When the (11-20) surface of InGa2Sb2Bi [P3m1] (4.5 Å film) is calculated with DFT-PBE, the computed electronic band gap is 0.97 eV.